Task: estimate the RPBE result for an C atom in an interstitial site of the asymmetric 64° (8 -9 1 12)/(3 2 -5 -18) GB in hcp Ru (site no. 66 of 106 in order of increasing energy from a machine-learning potential, 0.8 solutes per nm²) (remark: not checked against measurements).
Answer: solute segregation energy with respect to the most stable solute site in bulk Ru (negative for attraction) -0.48 eV